First-principles data

Calculations on an O atom (bonded to 3 In and 1 Ga at 2.05 to 2.31 Å) in amorphous In-Ga-Zn oxide (In:Ga:Zn = 2:1:1) (defect-free, quenched sample 1) with HSE06 on r²SCAN geometries (remark: such values missed their lab check; a learned potential made the glass) yield a quadrupole coupling C_Q of ¹⁷O of -2.85 MHz.
Calculations on an O atom (bonded to 2 In and 2 Zn at 1.92 to 2.44 Å) in amorphous In-Zn oxide (In:Zn = 1:1) (defect-free, quenched sample 2) with r2SCAN meta-GGA (remark: such values missed their lab check; a learned potential made the glass) yield a quadrupole coupling C_Q of ¹⁷O of -1.22 MHz and a field-gradient asymmetry η of 0.60.